Simulation summary

α-cesium monoantimonide was studied in DFT (r2SCAN), where its bulk modulus equals 12 GPa.

the ScTi₂N₃ (101̄2) surface (P3̄m1) was studied in DFT (r2SCAN), where its surface energy equals 1.46 J/m².

Within DFT (r2SCAN), Ti3Sn (Cmcm) is found to have a net magnetic moment of 0.00 μB per atom.

the MnCo₂Ga₄ (112̄0) surface (R3̄m) was studied in DFT (r2SCAN), where its surface energy equals 1.48 J/m².

Within r²SCAN+rVV10, α-tin monosulfide is found to have a density of 5.10 g/cm³, an energy above competing phases of -87 meV/atom and a cohesive energy of 3.79 eV/atom. Experimentally, SnS (Pnma) has a density of 5.22 g/cm³ (herzenbergite) and a cohesive energy of 3.53 eV per atom (heats of formation).

Within DFT (r2SCAN), the MnGa₄ (211) surface (Im3̄m) is found to have a surface energy of 1.28 J/m².

KTm2Cu3Se5 (Cmcm) was studied in hybrid DFT (HSE06), where its bulk modulus in HSE06 equals 47 GPa, its shear modulus in HSE06 equals 28 GPa and its Young's modulus in HSE06 equals 71 GPa.

Within DFT (r2SCAN), V3MoO6 (R32) is found to have a shear modulus of 61 GPa and a Young's modulus of 168 GPa.